| formula | symmetry | case | functional | remark | result |
|---|---|---|---|---|---|
| 3C-SiC | - | Br dopant on a C site, +3 charge state, 1 × 10²⁰ defects per cm³, excluding phonon scattering by free carriers | r2SCAN + T-matrix and Boltzmann transport | this method missed its lab check on dopants that give free carriers; may not be converged in the phonon mesh | lattice thermal conductivity at 300 K (with only the defect's mass change) 229 W/(m K) |
| C | #227 | substitutional Li, defect charge +1, 2S = 2, Li in a relaxed off-centre position, n$_{def}$ = 1×10²⁰ cm⁻³, phonon-carrier scattering not included | PBEsol (partly with r2SCAN force constants) + T-matrix and Boltzmann transport | the same calculation in r2SCAN missed its lab check on dopants that give free carriers; leaves out scattering by the defect's spin or reorientation; from a small supercell, whose images affect the defect strongly; rough, as a distortion around the defect is nearly unstable | lattice thermal conductivity at 300 K (with only the defect's mass change) 1990 W/(m K); lattice thermal conductivity at 300 K (with only the defect's force-constant change) 595 W/(m K) |
| diamond cubic Si | Fd-3m | H on Si's site, charge +1, H relaxed off the site, like an interstitial beside a vacancy, no free-carrier scattering, 1e20 defects/cm³ | PBEsol (partly with r2SCAN force constants) + T-matrix and Boltzmann transport | the same calculation in r2SCAN missed its lab check on dopants that give free carriers; from a small supercell, whose images affect the defect strongly; rough, as an atom is too loosely held to be harmonic; sensitive to a small gap between the defect's levels | lattice thermal conductivity at 300 K (with only the defect's mass change) 110 W/(m K); lattice thermal conductivity at 300 K (with only the defect's force-constant change) 30.5 W/(m K) |
| GaN | - | B dopant on a Ga site, neutral defects, 1 × 10²⁰ cm⁻³, directionally averaged | r2SCAN + T-matrix and Boltzmann transport | this method missed its lab check | lattice thermal conductivity at 300 K (with only the defect's mass change) 165 W/(m K); lattice thermal conductivity at 300 K (with only the defect's force-constant change) 174 W/(m K) |
| wurtzite ZnO | P63mc | Ni on Zn's site, charge +1, 3 unpaired electrons, no free-carrier scattering, 1e20 defects/cm³, averaged over directions | HSE06 (partly with r2SCAN force constants) + T-matrix and Boltzmann transport | the same calculation in r2SCAN missed its lab check on dopants that give free carriers; leaves out scattering by the defect's spin or reorientation | lattice thermal conductivity at 300 K (with only the defect's mass change) 54.0 W/(m K) |
| cubic BN | - | W dopant on a B site, 1 × 10^20 defects per cm^3, each with charge +1 and 2 unpaired electrons, no phonon scattering by free carriers | HSE06 (partly with r2SCAN force constants) + T-matrix and Boltzmann transport | the same calculation in r2SCAN missed its lab check on dopants that give free carriers; the defect's scattering is probably a little low; leaves out scattering by the defect's spin or reorientation; from a small supercell, whose images affect the defect strongly | lattice thermal conductivity at 300 K (free paths limited by boundaries to 20 nm) 57.5 W/(m K); lattice thermal conductivity at 300 K (free paths limited by boundaries to 100 nm) 141 W/(m K); lattice thermal conductivity at 300 K (free paths limited by boundaries to 1000 nm) 237 W/(m K) |
| α-Al$_{2}$O$_{3}$ | #167 | H dopant on an O site, direction-averaged, q = +1, n$_{def}$ = 1e20 cm⁻³, carrier-phonon scattering not included | r2SCAN + T-matrix and Boltzmann transport | this method missed its lab check on dopants that give free carriers; the defect's scattering is probably a little low | lattice thermal conductivity at 300 K (with only the defect's force-constant change) 34.9 W/(m K) |
| beta-Ga$_{2}$O$_{3}$ | #12 | H dopant on an O site, defect of charge +1 on the threefold O site shared by two Ga-centered tetrahedra, ignoring phonon scattering by free carriers, mean over all directions | PBEsol (partly with r2SCAN force constants) + T-matrix and Boltzmann transport | the same calculation in r2SCAN missed its lab check on dopants that give free carriers; the defect's scattering is probably a little low | lattice thermal conductivity at 300 K (1e17 defects/cm³) 17.0 W/(m K); lattice thermal conductivity at 300 K (1e18 defects/cm³) 16.9 W/(m K); lattice thermal conductivity at 300 K (1e19 defects/cm³) 16.8 W/(m K); lattice thermal conductivity at 300 K (1e20 defects/cm³) 15.4 W/(m K); lattice thermal conductivity at 300 K (1e21 defects/cm³) 10.7 W/(m K) |
| c-In$_{2}$O$_{3}$ | - | Mg dopant on an In site, C2 site of the In sublattice, net charge -1, 1x10^20 defects per cm^3, ignoring scattering by free electrons and holes | HSE06 (partly with r2SCAN force constants) + T-matrix and Boltzmann transport | the same calculation in r2SCAN missed its lab check on dopants that give free carriers; the defect's scattering is probably a little low | lattice thermal conductivity at 300 K (free paths limited by boundaries to 20 nm) 3.62 W/(m K); lattice thermal conductivity at 300 K (free paths limited by boundaries to 100 nm) 5.95 W/(m K); lattice thermal conductivity at 300 K (free paths limited by boundaries to 1000 nm) 9.84 W/(m K) |
| AlN | - | Si interstitial, q = +4, w/o free-carrier scattering, directional avg. | r2SCAN + T-matrix and Boltzmann transport | this method missed its lab check on dopants that give free carriers; the defect's scattering is probably a little low; rough, as an atom is too loosely held to be harmonic | lattice thermal conductivity at 300 K (1e17 defects/cm³) 343 W/(m K); lattice thermal conductivity at 300 K (1e18 defects/cm³) 329 W/(m K); lattice thermal conductivity at 300 K (1e19 defects/cm³) 256 W/(m K); lattice thermal conductivity at 300 K (1e20 defects/cm³) 107 W/(m K); lattice thermal conductivity at 300 K (1e21 defects/cm³) 30.4 W/(m K) |
| ZnInGaO$_{4}$ | #160 | As dopant on a Zn site, ordered host, defect charge +1, defect density 1E20/cm³, carrier scattering of phonons omitted, direction-averaged | PBEsol (partly with r2SCAN force constants) + T-matrix and Boltzmann transport | the same calculation in r2SCAN missed its lab check on dopants that give free carriers; the real, disordered material conducts heat much less well; rough, as it relaxed to another structure than r2SCAN's; that move may be an artifact of one k-point | lattice thermal conductivity at 300 K (with only the defect's mass change) 23.1 W/(m K) |
| zinc-blende GaAs | F-43m | Cd on Ga's site, charge -1, no free-carrier scattering, 1e20 defects/cm³ | r2SCAN + T-matrix and Boltzmann transport | this method missed its lab check on dopants that give free carriers; the defect's scattering is probably a little low | lattice thermal conductivity at 300 K (free paths limited by boundaries to 20 nm) 5.73 W/(m K); lattice thermal conductivity at 300 K (free paths limited by boundaries to 100 nm) 11.2 W/(m K); lattice thermal conductivity at 300 K (free paths limited by boundaries to 1000 nm) 19.1 W/(m K) |